Calculated properties

Task: estimate the LDA on r2SCAN+rVV10 geometries result for a vacancy of O at the head-to-tail 90° domain wall on (011) in polar orthorhombic (Pca21) Hf0.5Zr0.5O2 (a twin that exchanges b and c, by the operation (a,c,b), cations ordered in planes that alternate along a, charge 0, defect at (0.25, 0.75, 0.75) of the non-polar parent's cell, 3-fold O site, one defect per 75 Å² of wall) (remark: not checked against measurements).
Answer: size of its energy difference between the two domains 0.002 eV